First-principles data

β-zirconium monosilicide(001) (5.7 Å film) was studied in LDA (remark: doubtful: it includes the strain energy of another functional's geometry), where its specific surface energy equals 2.09 J/m2.
tetragonal barium peroxide(001) (16.9 Å film) was studied in optB86b-vdW, where its electron affinity equals 2.18 eV.
A freestanding sheet of monoclinic BiSbTe3 [No. 11] (1 layer) was studied in HSE06@PBE, where its electron affinity equals 4.01 eV.
tetragonal GaZr2(100) [No. 140] (13.2 Å film) was studied in PBEsol, where its specific surface energy equals 2.20 J/m2.
Within PBEsol, orthorhombic CuSn4 [No. 68] is found to have a density of states within about 0.4 eV of the Fermi energy of 0.431 states/eV per atom.
Within PBE, AlVC2 [P3m1] is found to have an elastic constant C33 of 188.8 GPa and an elastic constant C44 of 67.87 GPa.
Within PBE, arsenic-site lead (Pb_As) (site 2 of 2) in TiP-type zirconium monoarsenide (1 in 16) is found to have a density of states within about 0.4 eV of the Fermi energy of 0.377 states/eV per atom.
trigonal Ge2S2Sc2Se3 [No. 164] was studied in PBE0, where its calculated energy gap equals 1.89 eV.